First-principles data

We ran an optimally tuned hybrid (PBE-based) on SrCaSi in No. 62 and found that its tuned percentage of short-range HF exchange is 14.8 % and its Wannier function spread (tuning orbital) is 5.16 Å².